We ran r2SCAN+rVV10 on r2SCAN geometries on an extra Mg atom in amorphous fluorosilicate glass (SiOF) with 7% F (Fermi level at the middle of the band gap) (remark: not checked against measurements; the glass is a bond-switching model) and found that its most stable charge state is 2 e.
When the initial uptake of HfCl4 with no inhibitor on clean Cu(111) surface versus an a-Ta2O5 surface with 4.7 OH groups per nm² (p_precursor = 10 Pa) is calculated with transition-state theory on r2SCAN+rVV10 (no better than guessing on published processes) (remark: this method missed its lab check on sticking probabilities; first steps on ideal surfaces, not a film's selectivity; one patch of a glass that a learned potential made; the limits are for a further step that takes 1 s or no time; the slab has a lower form; this approach missed its lab check on selectivity; uptake on Ta2O5 may be too high), the lower limit of log10 of the uptake rate on Cu(111) over that on Ta2O5 (150 °C) is -3.0, the lower limit of log10 of the uptake rate on Cu(111) over that on Ta2O5 (250 °C) is -5.5, the lower limit of log10 of the uptake rate on Cu(111) over that on Ta2O5 (350 °C) is -7.2, the upper limit of log10 of the uptake rate on Cu(111) over that on Ta2O5 (150 °C) is 0.0, the upper limit of log10 of the uptake rate on Cu(111) over that on Ta2O5 (250 °C) is 0.0 and the upper limit of log10 of the uptake rate on Cu(111) over that on Ta2O5 (350 °C) is 0.0.
When bond cleavage in MoNCl2* yielding MoNCl* and Cl* on the Mo/N-terminated (001) facet of β-phase Mo2N is calculated with rev-vdW-DF2 (remark: this method missed its lab check), the activation barrier from the adsorbed reactant is 0.43 eV.
When the etch step (*N)2(*NH)SiH + HF(g) → (*N)2SiHF···*NH2 (HF adding across the Si-N back bond (to *NH)) on β-Si3N4(0001) with surface group densities of 6.0 nm⁻² for NH2 and 6.0 nm⁻² for NH (1.50 nm² slab model) is calculated with transition-state theory on HSE06-D3(BJ)//r2SCAN+rVV10 (remark: r2SCAN+rVV10 missed its lab check on barriers; a higher saddle may lie on the way), the log10 of the rate of crossing the barrier in s⁻¹ (from the gas at 1 Torr, per free site, 250 °C) is -3.2, the log10 of the rate of crossing the barrier in s⁻¹ (from the gas at 1 Torr, per free site, 600 °C) is -0.9, the log10 of the rate constant of crossing the barrier in s⁻¹ (from the adsorbed state, 25 °C) is -9.0, the log10 of the rate constant of crossing the barrier in s⁻¹ (from the adsorbed state, 250 °C) is 0.2 and the log10 of the rate constant of crossing the barrier in s⁻¹ (from the adsorbed state, 600 °C) is 5.1.